formula; space group; system; theory; remark; result
Ge2 Lu2 Te7; C2/m, no. 12; -; r²SCAN; -; density of states within about 0.4 eV of the Fermi level 0.417 states/eV per atom
Ba4 Te10 Zr3; I4/mmm, no. 139; -; r2SCAN+SOC; -; density of states within about 0.4 eV of the Fermi level 0.192 states/eV per atom
Y8C2BiPb3; Amm2; +0.8% biaxial strain in the (001) plane; r²SCAN; -; "density of states within about 0.4 eV of the Fermi level 0.429 states/eV per atom; energy relative to the unstrained cell 1.700 meV/atom; mean in-plane stress, positive in tension 1.255 GPa"
Ga8 Pt6 Si1; R-3, no. 148; -; PBEsol+SOC; -; density of states within about 0.4 eV of the Fermi level 0.214 states/eV per atom
α-Ti3C2Si; -; +1.5% [11-20]/[0001] shear strain; PBEsol; -; "density of states within about 0.4 eV of the Fermi level 0.302 states/eV per atom; energy relative to the unstrained cell 1.305 meV/atom; shear stress 2.422 GPa"
Ag2 Ga2 Mg1 Y2; P1, no. 1; ordered, space group P1; r2SCAN+D3(BJ)-ATM; -; density of states within about 0.4 eV of the Fermi level 0.548 states/eV per atom
Nb1 S5 Te3 W3; P3m1, no. 156; under biaxial strain of +3% in the (0001) plane; TM; -; density of states within about 0.4 eV of the Fermi level 0.258 states/eV per atom
Sc6Zn6SnPb2; C2/m; at 3 GPa; PBEsol; -; density of states within about 0.4 eV of the Fermi level 0.725 states/eV per atom
C5 Ge3 Sn4; P3m1, no. 156; -; OFR2; -; density of states within about 0.4 eV of the Fermi level 0.253 states/eV per atom
Al3 Nb2 Ni1; P6_3/mmc, no. 194; under biaxial strain of +2.4% in the (10-10) plane; WC; -; density of states within about 0.4 eV of the Fermi level 0.541 states/eV per atom
Bi1 P2 Y3; P-3m1, no. 164; under 4 GPa; PBEsol; -; density of states within about 0.4 eV of the Fermi level 0.288 states/eV per atom
N4 Sc3 Ti1; P2/c, no. 13; -; r²SCAN; -; density of states within about 0.4 eV of the Fermi level 0.216 states/eV per atom
Cu4Ge2SeSTe4; Cm; -; LDA; -; density of states within about 0.4 eV of the Fermi level 0.307 states/eV per atom
Mo2ReSnS8; Pmm2; Pmm2 order with 0% unlike pairs; r2SCAN+D3(BJ); -; "density of states within about 0.4 eV of the Fermi level 0.094 states/eV per atom; energy relative to the Pmm2 order with 57% unlike pairs -80.83 meV/atom"
Mo3 S1 Se7 Ta1; Pm, no. 6; -; HSE06+D3(BJ); -; density of states within about 0.4 eV of the Fermi level 0.213 states/eV per atom
Ir7 Nb5; Pmm2, no. 25; under 4 GPa; r²SCAN; doubtful: the average over energy may be far from the value at the Fermi level itself, and can even change the other way; density of states within about 0.4 eV of the Fermi level 0.768 states/eV per atom
Hg1 Pb1 Se6 Sn4; P2/m, no. 10; ε_biax = +3% in the (010) plane, all other strains zero; r²SCAN; -; "density of states within about 0.4 eV of the Fermi level 0.182 states/eV per atom; energy relative to the unstrained cell 14.67 meV/atom; mean in-plane stress, positive in tension 2.704 GPa"
Nb2 Pt1 V2; Pm, no. 6; 55% unlike-species pairs, Pm ordering; TASK; -; density of states within about 0.4 eV of the Fermi level 1.009 states/eV per atom
ordered Ta4CoAl0.5Ga0.5; P422, no. 89; -; optB88-vdW; -; density of states within about 0.4 eV of the Fermi level 0.839 states/eV per atom
4Hb-TaSe2; -; under biaxial strain of +1.2% in the (10-10) plane; rev-vdW-DF2; -; "density of states within about 0.4 eV of the Fermi level 0.560 states/eV per atom; energy relative to the unstrained cell 1.713 meV/atom; mean in-plane stress, positive in tension 1.096 GPa"
Au6 Bi3 Sb1 Sn2; Amm2, no. 38; uniaxially strained by +1.6% along [001], zero transverse strain; vdW-DF2; -; density of states within about 0.4 eV of the Fermi level 0.423 states/eV per atom
Co2 Mn1 Ti8 W1; C2/m, no. 12; +4.5% [100]/[010] shear strain; HSE06; -; density of states within about 0.4 eV of the Fermi level 0.809 states/eV per atom
Hf2 S8 Sn1 Ta1; P3m1, no. 156; -; rSCAN; -; density of states within about 0.4 eV of the Fermi level 0.217 states/eV per atom
MgHfRh4Zn2; I4mm; -; OFR2; -; density of states within about 0.4 eV of the Fermi level 0.367 states/eV per atom
Al12 Co1 Ni1; P-1, no. 2; uniaxially strained by +2.4% along [001], zero transverse strain; HSE06; -; density of states within about 0.4 eV of the Fermi level 0.301 states/eV per atom
Ti3V3MoCo; R-3; -; PBEsol; -; density of states within about 0.4 eV of the Fermi level 1.207 states/eV per atom
Co10 Ta5 V1; Immm, no. 71; under biaxial strain of +3% in the (001) plane; HSE06; -; "density of states within about 0.4 eV of the Fermi level 0.370 states/eV per atom; spin polarisation near the Fermi level 22.94 %; largest spin moment on one atom 1.549 μB"
Ag1 Ni1 Pd4 Sn2; P4/nmm, no. 129; using the Pd4AgAuSn2 cell parameters; TPSS; -; density of states within about 0.4 eV of the Fermi level 0.588 states/eV per atom
Al12 Co3 Ni1 Ta8; R-3m, no. 166; under 7.5 GPa; TASK; -; density of states within about 0.4 eV of the Fermi level 0.643 states/eV per atom
Mo2NbSnS8; Amm2; -0.8% uniaxial strain along [001]; HSE12; -; density of states within about 0.4 eV of the Fermi level 0.202 states/eV per atom
Fe2 La1 O12 Sr3 Ta2; P1, no. 1; in the ferromagnetic phase; HSE06; -; "density of states within about 0.4 eV of the Fermi level 0.112 states/eV per atom; spin polarisation near the Fermi level -100 %; largest spin moment on one atom 3.978 μB"
Ga2 Ru8 Ta1 Zr5; P2/m, no. 10; under biaxial strain of +2.4% in the (100) plane; r²SCAN; -; "density of states within about 0.4 eV of the Fermi level 0.296 states/eV per atom; energy relative to the unstrained cell 18.41 meV/atom; mean in-plane stress, positive in tension 7.383 GPa"